Simulation summary

non-crystalline InGaZnO₄ formed by cooling at 3 kelvin per picosecond, Zn atom (neighbours O at 1.91, 1.96 and 2.11 Å; H at 1.56 Å; nearest metal Ga at 2.88 Å; 1.56 Å from the defect) at an O vacancy holding one H (charge -1; as H on metal; the missing O was bonded to 1 In, 1 Ga and 1 Zn; nearest metals Ga at 1.6 Å, In at 1.9 Å, Zn at 1.9 Å, Ga at 3.2 Å and In at 3.5 Å)
functional: HSE06 on r2SCAN geometries
remark: such values missed their lab check; a learned potential made the glass; metals trap two of the electrons, and in HSE06 such forms are almost never as stable as charge +1; includes a lasting rearrangement of the glass; the sign means little, as η is near 1
QCC C_Q for Zn-67: -31.8 MHz
quadrupolar asymmetry: 0.94